Computed values

r2SCAN+rVV10 gives a film of Hf$_3$AlN(021) (Cmcm) on chromium monoboride (010) (Cmcm) an ideal work of separation of 5.36 J/m2, a minimum interfacial distance of 2.38 Å and a Φ(film) − Φ(substrate) of -0.00576 eV. r2SCAN+rVV10 gives a film of niobium-tin(111) (Pm$\bar{3}$n) on Sb$_2$Te$_2$Se(0001) (R$\bar{3}$m) (remark: this method failed a lab check: work of separation) an ideal work of separation of 2.57 J/m2. r2SCAN+rVV10 gives a film of strontium pyroborate (100) (P2$_1$/c) on copper gallium sulfide (101) (I$\bar{4}$2d) an ideal work of separation of 1.24 J/m2, a minimum interfacial distance of 1.88 Å and a dipole potential step across the interface of -2.85 eV. r2SCAN+rVV10 gives a film of BaAg$_2$(121) (Imma) on titanium carbide (100) (Fm$\bar{3}$m) an ideal work of separation of 1.38 J/m2, a minimum interfacial distance of 2.24 Å and a Φ(film) − Φ(substrate) of -1.96 eV.